SiMe3(OEt) adsorbed on Si(100)-(2×1), with one Cl on each dimer atom, intact molecule, surface coverage 0.85 nm^-2; r²SCAN+rVV10; minimum non-bonding separation of adsorbate O from surface Cl: 3.18 Å